At the HSE12s level, the (110) surface of MoRuAl (I4mm) (slab thickness = 8.3 Å) shows a work function Φ of 4.63 eV.
At the HISS level, the (101) surface of Ca5PdAg4 (P4/mmm) (slab thickness = 3.5 Å) shows a work function Φ of 3.09 eV.